Calculated properties

Q: What does DFT (r2SCAN) give for a substitutional Cd impurity at the Si site in rutile-type SiO2 (1 out of 16)?
A: The a-axis length is 4.244 Å, the lattice parameter c is 2.701 Å, the average of the 6 shortest interatomic distances from the doping site is 2.038 Å and the relative change in volume per atom is 4.090 %.